{"compound": "In6Al2N4AsP3", "space_group": "Cm", "method": "DFT (PBEsol)", "energy of mixing from In3AlN2As2 and In3AlN2P2 in the Pm structure [meV/atom]": -0.054}